According to MACE-MPA-0 (machine-learned potential), In2Al3AsP4 in R3m (-1.6% biaxial strain in the (0001) plane) has a volume of 22.9 Å³/atom.